Calculated properties

With RPBE on rescaled r²SCAN geometries, we obtain for the interstitial-interstitial C–N complex in hexagonal ruthenium metal (Ru) [No. 194] (separated by 3.53 Å, 1 host atom adjacent to both, 6 Ru around C, 6 Ru around N, 96-site supercell) (remark: not checked against measurements) a binding energy E_b (positive values indicate an attractive interaction) of -0.073 eV.
Calculations on the B-N pair (interstitial B and interstitial N) in Mo [Im-3m] (108-site supercell, 1.56 Å apart, sharing 3 host neighbours, B beside 6 Mo, N beside 4 Mo) with DFT-r2SCAN (remark: not checked against measurements; the interaction reaches far, so further shells and periodic images may matter) yield a binding energy E_b (positive values indicate an attractive interaction) of -0.714 eV.